| Compound | Space group | System | Theory | Remark | Result |
|---|---|---|---|---|---|
| Ru(0001): cyclo[C(CHC)CHCHCHCHCH]* → cyclo[C(CHC)CHCCHCHCH]* + H* | - | - | rev-vdW-DF2 | this method missed its lab check | activation barrier from the adsorbed reactant 0.85 eV |
| the reaction Al(CH3CH(CH2)CH3)3* → Al(CH3CH(CH2)CH3)2* + CH3CH(CH2)CH3* on Al-terminated Al3Ta(110) | - | - | r²SCAN+rVV10//rev-vdW-DF2 | this method puts whole depositions too far uphill | reaction energy (each species adsorbed separately) -0.19 eV |
| gas-phase dissociative electron attachment e⁻ + norbornadiene → C7H7 (SMILES C1=CC2C=C[C]1C2) + H⁻ | - | parent molecule: bicyclo[2.2.1]hepta-2,5-diene | CCSD(T)//ωB97X-D3(BJ) | not checked against measurements | thermochemical threshold energy at 0 K 3.92 eV |
| H-transfer step from adsorbed HN(CH3)2 to the Rh(111) surface, HN(CH3)2* → CH3NHCH2* + H* | - | - | rev-vdW-DF2 | this method missed its lab check | activation barrier from the adsorbed reactant 0.70 eV; energy of the transition state relative to the gas-phase reactant -0.70 eV |
| Ru/Ag(2 ML)/Mo(110) (single adatom, pseudomorphic film) | - | - | DFT-PBEsol | the same calculation in r2SCAN+rVV10 missed its lab check on metal adatoms; the added element's arrangement is assumed | adsorption energy from the free atom (negative if bound) -3.511 eV |
| HI/RuAl(110), clean surface | - | coverage 1.00 per nm², intact | RPBE | the same calculation in r2SCAN+rVV10 missed its lab check; at best metastable, as a reacted form is lower in r2SCAN+rVV10 | adsorption energy (negative if bound) -0.25 eV |
| gas-phase reaction P(NEtMe)3 → PH(NEtMe)2 + MeN=CHMe | - | - | ωB97M-V//PBE0-D3(BJ) | not checked against measurements | activation enthalpy at 298 K (one step) 275.8 kJ/mol; Gibbs energy of activation at 298 K and 1 bar (one step) 275 kJ/mol; Gibbs energy of activation at 500 K and 1 bar (one step) 275 kJ/mol; Gibbs energy of activation at 700 K and 1 bar (one step) 274 kJ/mol |
| the reaction C2H4* → CH2CH* + H* on Si-terminated tetragonal MoSi2(112) | - | - | r²SCAN+rVV10//rev-vdW-DF2 | the same calculation in rev-vdW-DF2 missed its lab check; the surface itself rearranges | activation barrier from the adsorbed reactant 1.27 eV; energy of the transition state relative to the gas-phase reactant -0.24 eV |
| magnesium monoxide | No. 225 | vacancy-N pair (v_Mg–N_O), charge -2, spin 1/2, about C4v symmetry | DFT-HSE06 | - | net spin on all the Mg atoms 0.06 electrons; net spin on all the N atoms 0.85 electrons; net spin on all the O atoms 0.10 electrons |
| clean Co(0001) | - | O atom (bonded to C, and to 3 Co of the surface) of intact adsorbed MeCHO, coverage 1.19 per nm² | PBEsol ΔSCF on r²SCAN+rVV10 geometries | not checked against measurements | core-level O 1s binding-energy shift (relative to O bonded to C in gaseous MeCHO, after adding the adsorbate-free surface's work function) -1.82 eV |
| Ge4Se3S | P-1 | F on Se's site, an ordered alloy, on the 2i site with 3 Ge neighbours at a mean 2.57 Å | DD-RSH-CAM | - | distance from the F atom to its nearest neighbour, Ge (charge +1) 1.81 Å; displacement of the F atom from the lattice site (charge +1) 0.64 Å; distance from the F atom to its nearest neighbour, Ge (charge -1) 1.80 Å; displacement of the F atom from the lattice site (charge -1) 1.04 Å |
| 180° DW on (10-10) in wurtzite-type Al0.750Sc0.250N | - | the zigzag inversion boundary IDB*, one random arrangement of 216 sites | r²SCAN+rVV10 | not checked against measurements | wall energy 167 mJ/m²; mean barrier for the wall to move one step, held flat 386 mJ/m² |
| amorphous form of In2O3 | - | O atom (of a hydroxyl; neighbours In at 2.18 Å (which has 6 O), In at 2.23 Å (5 O), In at 2.36 Å (6 O); H at 0.984 Å; 0.98 Å from the defect) at interstitial H (charge +1; as a hydroxyl; nearest metals In at 2.5 Å, In at 2.6 Å, In at 2.9 Å, In at 3.1 Å and In at 3.3 Å) | LAK with a full core hole on r²SCAN geometries | such values missed their lab check; a learned potential made the glass; the structure isn't a minimum in HSE06 | shift of the onset of the O K-edge absorption (relative to the same atom without the defect) 2.11 eV; shift of the centroid of the O K-edge absorption (relative to the same atom without the defect) 0.74 eV |
| α-cristobalite SiO2(101) with 4.9 single silanols per nm² | - | etch step (*O)3SiF + H2S(g) → (*O)2SiF(SH) + *OH (H2S breaking the Si-O back bond), 1.63 nm² cell | HSE06-D3(BJ)//r²SCAN+rVV10 with a CCSD(T) cluster correction | r2SCAN+rVV10 missed its lab check on barriers | activation barrier (from the adsorbed state) 2.21 eV; transition-state energy (relative to the separated reactants) 1.72 eV; reverse barrier 0.45 eV |
| freestanding HfO2 membrane with (011) faces and 8 cation layers, derived from the polar oIII polymorph (Pca2_1) | - | polar axis c, with 3 NH3 taken up on each face per 37 Å² cell | r²SCAN+rVV10 | not checked against measurements | change from the bulk in the spacing between cation layers 1 and 2 (counted from the polarization's positive face) -15.1 %; change from the bulk in the spacing between cation layers 2 and 3 (counted from the polarization's positive face) 8.4 %; change from the bulk in the spacing between cation layers 3 and 4 (counted from the polarization's positive face) -1.9 %; change from the bulk in the spacing between cation layers 4 and 5 (counted from the polarization's positive face) 3.4 %; change from the bulk in the spacing between cation layers 5 and 6 (counted from the polarization's positive face) -1.7 %; change from the bulk in the spacing between cation layers 6 and 7 (counted from the polarization's positive face) 2.9 % |
| splitting of adsorbed SiF into fluorine and silicon adatoms on the NiSi(111) face with a mixed nickel and silicon termination | - | - | harmonic transition-state theory on optB88-vdW//rev-vdW-DF2 | the same calculation in rev-vdW-DF2 missed its lab check on barriers; the surface itself rearranges; only an estimate, as no saddle converged | log10 of the forward rate constant in s⁻¹ (200 °C) 2.9; log10 of the forward rate constant in s⁻¹ (300 °C) 4.6; log10 of the forward rate constant in s⁻¹ (400 °C) 5.8; log10 of the backward rate constant in s⁻¹ (300 °C, per site at unit coverages) 1.1 |